crystal  space group  method  result
tetragonal PtSnO4  P-421m  Boltzmann equation in the hybrid HSE06  relative coherence contribution to the lattice thermal conductivity at 300 K (BTE, HSE06) 0.65 %; κL,max/κL,min at 300 K (HSE06, BTE) 1.42; LTC in the most thermally resistive direction at 300 K from the phonon Boltzmann equation at the HSE06 level 30.55 W/(m·K); HSE06 mean relative line width of the phonon modes at 300 K from the Peierls-Boltzmann equation 0.51 %; average lattice thermal conductivity at 300 K (HSE06) 34.9 W/(m·K)
monoclinic Te2O5  P21/c  Boltzmann equation in the hybrid HSE06  relative coherence contribution to the lattice thermal conductivity at 300 K (BTE, HSE06) 6.18 %; lattice thermal conductivity anisotropy κ_max/κ_min at 300 K (HSE06) 4; phonon thermal conductivity κph at 300 K in the direction of poorest heat conduction, calculated with HSE06 1.93 W/(m·K); mean relative phonon linewidth at 300 K (HSE06) 1.5 %; orientationally averaged κph at T = 300 K from the BTE with HSE06 force constants 5.24 W/(m·K)
orthorhombic KNaLiAs  Pmn21  Boltzmann equation in the hybrid HSE06  relative coherence contribution to the lattice thermal conductivity at 300 K (BTE, HSE06) 17.53 %; κL,max/κL,min at 300 K (HSE06, BTE) 1.60; LTC in the most thermally resistive direction at 300 K from the phonon Boltzmann equation at the HSE06 level 0.68 W/(m·K); HSE06 mean relative line width of the phonon modes at 300 K from the Peierls-Boltzmann equation 5.26 %; average lattice thermal conductivity at 300 K (HSE06) 0.88 W/(m·K)
monoclinic LaCu2O4  C2/c  Boltzmann equation in the hybrid HSE06  relative coherence contribution to the lattice thermal conductivity at 300 K (BTE, HSE06) 2.52 %; mean relative phonon linewidth at 300 K (HSE06) 1.3 %
monoclinic NdCrOS2  C2/m  Boltzmann equation in the hybrid HSE06  relative coherence contribution to the lattice thermal conductivity at 300 K (BTE, HSE06) 1.67 %; HSE06 mean relative line width of the phonon modes at 300 K from the Peierls-Boltzmann equation 0.85 %
orthorhombic Ca2PtO4  Pbca  Boltzmann equation in the hybrid HSE06  relative coherence contribution to the lattice thermal conductivity at 300 K (BTE, HSE06) 13.00 %; lattice thermal conductivity anisotropy κ_max/κ_min at 300 K (HSE06) 1.4; phonon thermal conductivity κph at 300 K in the direction of poorest heat conduction, calculated with HSE06 3.54 W/(m·K); mean relative phonon linewidth at 300 K (HSE06) 3.4 %; orientationally averaged κph at T = 300 K from the BTE with HSE06 force constants 4.33 W/(m·K)
tetragonal CuGa2AsSe2  I-4m2  Boltzmann equation in the hybrid HSE06  relative coherence contribution to the lattice thermal conductivity at 300 K (BTE, HSE06) 1.09 %; κL,max/κL,min at 300 K (HSE06, BTE) 1.56; LTC in the most thermally resistive direction at 300 K from the phonon Boltzmann equation at the HSE06 level 6.28 W/(m·K); mean relative phonon linewidth at 300 K (HSE06) 1.5 %; orientationally averaged κph at T = 300 K from the BTE with HSE06 force constants 8.61 W/(m·K)
HfSnO4  P2/c  Boltzmann equation in the hybrid HSE06  relative coherence contribution to the lattice thermal conductivity at 300 K (BTE, HSE06) 1.91 %; κL,max/κL,min at 300 K (HSE06, BTE) 1.49; LTC in the most thermally resistive direction at 300 K from the phonon Boltzmann equation at the HSE06 level 12.93 W/(m·K); HSE06 mean relative line width of the phonon modes at 300 K from the Peierls-Boltzmann equation 1.09 %; average lattice thermal conductivity at 300 K (HSE06) 16.4 W/(m·K)